vdW-DF-C09 run on BaCaIr2O8 (space group C2) (remark: doubtful: it includes the strain energy of another functional's geometry) finished: E_form = -1.67 eV/atom